Computed values

C dangling bond (three Si back bonds) near the interface of SiO2 with the polar faces of 4H-SiC, 0.8 Å into the 4H-SiC from interface 2, the C face, (000-1), of 4H-SiC against SiO2, total charge +1, reaction: among the atoms of C-H + H in a bond of the channel, a step that breaks C-H and Si-H and forms C-H and C-Si / HSE06 (remark: one path at one site in one model; a more direct path may be much lower; the products have a lower arrangement; this method missed its lab check) / back-reaction barrier, E_b,rev 0.82 eV